Calculated properties

When NbCoSi [F-43m] is calculated with SevenNet-l3i5 (machine-learned potential), the polycrystalline longitudinal sound velocity is 5.861 km s⁻¹, the v_t (polycrystal) is 2.270 km s⁻¹ and the Θ_D (elastic) is 309.7 K.
We ran GFN1-xTB (tight binding) on Ir7 Zn1 [Fm-3m] and found that its polycrystalline longitudinal sound velocity is 4.154 km s⁻¹, its v_t (polycrystal) is 2.357 km s⁻¹ and its Θ_D (elastic) is 316.8 K.